Computed values

Crystal	Space group	Case	Functional	Remark	Result
β-Si3N4(0001) slab capped with 6.0 NH2/nm² and 6.0 NH/nm²	-	etch step (*N)2Si(OH)2 + H2O(g) + H2O(g) → (*N)Si(OH)3 + *NH + H2O(g) (H2O breaking the Si-N back bond, with a second H2O as the proton's relay; once the site has reacted with 1 H2O; the site also has a dative bond to *NH2), 1.50 nm² slab model	r2SCAN+rVV10	not checked against measurements	combined adsorption energy E_ads of both molecules in the pre-reaction complex (negative if favourable) -1.23 eV
SiC	#186	nitrogen on the carbon sublattice at the C core of a basal 90° Shockley partial, 4H polytype, Burgers vector 1/3⟨1-100⟩, line along ⟨11-20⟩, glide plane (0001), core structure: glide set, with the single-period reconstruction, one defect per 12.3 Å of line	r²SCAN	-	nearest-neighbor distance of N at the dislocation core, charge state +1 1.82 angstrom; Löwdin atomic charge of N at the dislocation core (defect charge state +1) -0.89 e; distance of the lowest-energy site from the dislocation core centre, charge state +1 2.7 angstrom; excess Voronoi volume of its most stable site in the clean dislocation core, for charge state +1 -7.2 %
PbZrO3	#55	Ag_Zr	r²SCAN	-	QTAIM charge of the Ag atom with the defect in the +1 charge state 1.53 e; QTAIM charge of the Ag atom with the defect in the 0 charge state 1.39 e; QTAIM charge of the Ag atom with the defect in the -2 charge state 1.00 e; QTAIM charge of the Ag atom with the defect in the -3 charge state 0.62 e
[Co(NO3)2(H2O)4]+ in water	-	octahedral, singlet, ligand bound by 2 O; ligand, in any protonation state: nitrate	B3LYP-D4/C-PCM with 12 explicit outer waters	-	average distance from cobalt to the oxygen donor atoms of the ligand 1.930 angstrom; average Co–O distance to the coordinated water molecules 1.909 angstrom; number of H-bonds donated to outer-shell waters 7; no. of H-bonds accepted from outer H₂O 4
monoclinic ZrO2	-	Cl_O–La_Zr complex, charge +1, spin 1/2, on the O site with 3 Zr at a mean 2.09 Å, about C1 symmetry, nucleus: Zr with 7 O at 2.06 to 2.26 Å, 2.26 Å from the atom with the most spin	DD-PBE0 on HSE06 geometries	this charge is never the stable one; the isotropic part lacks core polarization	⁹¹Zr dipolar hyperfine term T (A∥ = a_iso + 2T) 0.33 MHz
tetragonal SrTiO3(001), SrO-ended, hydroxylated and restructured, bearing OH bridged between two Sr as well as lattice OH, with 1.7 HF nm⁻² adsorbed	-	removal of one surface atom as SrF2(g), A = 1.21 nm² per surface cell	r2SCAN+rVV10	not checked against measurements; an upper bound	ΔE_removal at the most favorable site found, with any ligands drawn from the surface 4.67 eV
the reaction Ru(tmm)(CO)3* + O* → Ru(CH2C(CH)CH2)(CO)3* + OH* on Ru(10-15) precovered with 8.9 O per nm²	-	1.69 nm² cell, tmm: trimethylenemethane	r2SCAN+rVV10//rev-vdW-DF2	the same calculation in rev-vdW-DF2 missed its lab check on clean surfaces' barriers; the layer has a lower arrangement that the search missed; the barrier may be far too high, as the path may not begin at the reactant's lowest pose; the layer rearranges into a higher form than its reference, and a lower one may exist; the search may have missed a lower arrangement of the layer; the clean surface's cell may differ in width; the clean surface's value is doubtful	ΔETS relative to the clean surface (gas-phase reference for both) 3.30 eV
a Si dangling bond (backed by three Si) near the interface of HfSiO4 on Si(001)	-	0.6 Å into the Si from interface 1, the upper (001) face of Si against HfSiO4, total charge 0, reaction: Si• + H2S → Si-SH + H	r2SCAN + harmonic transition-state theory	one path at one site in one model; a route with other bond changes is lower; the released atom ends up bonded, not free; an end point may not be fully relaxed; more than one step, with one saddle converged; only H's modes are counted; no tunnelling; not checked against measurements	reverse H/D kinetic isotope effect at 125 °C 2.3; reverse H/D kinetic isotope effect at 400 °C 1.7
the reaction Mo(C6H6)2* → Mo(C6H6)* + C6H6* on Mo(321)	-	-	harmonic transition-state theory on r2SCAN+rVV10//rev-vdW-DF2	the same calculation in rev-vdW-DF2 missed its lab check on barriers; an adsorbate's ring lies on the surface, and has nearly left its metal; close to its periodic image, so may depend on the cell's size; the barrier may be too low, as DFT didn't follow the whole path; DFT didn't follow the whole path; an earlier saddle may be higher	log10 of the forward rate coefficient in s⁻¹ at 200 °C 11.9; log10 of the forward rate coefficient in s⁻¹ at 300 °C 12.0; log10 of the forward rate coefficient in s⁻¹ at 400 °C 12.1; lg(k_rev/s⁻¹) at 300 °C, site-normalised, unit coverages 5.2
reaction Ti(Cp)* + H* → Ti* + CpH* on Si/Ti-terminated C54-TiSi2(131) (axes a < b < c)	-	-	harmonic transition-state theory on rev-vdW-DF2	this method missed its lab check on barriers; only an estimate, as no saddle converged	common logarithm of the rate constant of the forward reaction in s⁻¹ per site, at 200 °C and unit coverages -14.1; common logarithm of the rate constant of the forward reaction in s⁻¹ per site, at 300 °C and unit coverages -9.2; common logarithm of the rate constant of the forward reaction in s⁻¹ per site, at 400 °C and unit coverages -5.9; lg(k_rev/s⁻¹) at 300 °C, site-normalised, unit coverages 5.3
ordered AlSb0.75As0.25	#215	Na_Al, ordered phase of the alloy	r2SCAN+rVV10	the spin is unsure	number of unpaired electrons (q = -1) 1; number of unpaired electrons (q = -2) 0.0; on-site magnetic moment of Na in the -1 charge state, integrated over the PAW sphere 0.01 μ_B
rutile GeO2	P42/mnm	interstitial Ti	DD-RSH-CAM	a lower state may be missing; this method missed its lab check on levels	ZPL (h⁺ capture at q = +3) 3.13 eV; lattice reorganization energy λ (h⁺ capture, initial q = +3) 1.71 eV; average phonon energy for hole capture in charge state +3 66 meV; classical barrier for nonradiative hole capture in charge state +3 0.30 eV; emission peak energy for radiative hole capture in charge state +3 1.43 eV; 300 K emission peak width (FWHM) for capture of a VBM hole by the +3 charge state 0.85 eV
initially clean m-WO3(001) after O → 2 F exchange at 3.7 O sites per nm²	-	reaction O(surface) + 2 HF(g) → 2 F(surface) + H2O(g), A = 1.08 nm² per surface cell	HSE06//r2SCAN+rVV10	not checked against measurements; a rebuilt layer, which a real surface needn't reach	average reaction energy from zero to this coverage -0.55 eV; mean energy of reaction for raising the coverage from 2.8 per nm² to this value -0.64 eV
rutile TiO2	#136	Cr_Ti, charge +2, atom: O with 1 Cr at 1.69 Å and 2 Ti at 2.16 to 2.22 Å, 1.7 Å from the defect	r2SCAN ΔSCF	such values missed their lab check	initial-state component of the oxygen 1s XPS chemical shift, referenced to the defect-free host 1.43 eV
the gas-phase protolysis SnCl3I + HI → SnCl2I2 + HCl	-	-	PBE0-D3(BJ)//ωB97X-D3(BJ)	-	ΔH of reaction at 298 K -25.5 kJ/mol
polar orthorhombic (Pca21) HfO2 with Be on 3.12% of the cation sites and compensating vacancies on 1.56% of the O sites	-	(111) film at -2% biaxial strain, one quasi-random Hf31BeO63 cell, uniform polarization reversal through the tetragonal structure	r2SCAN+rVV10	this method missed its lab check; the tetragonal structure is distorted; real films switch at far lower fields	ideal coercive field from the steepest point of the switching energy profile, forward 15.1 MV/cm; backward-switching intrinsic Ec, from the steepest gradient of the energy–polarization path 14.3 MV/cm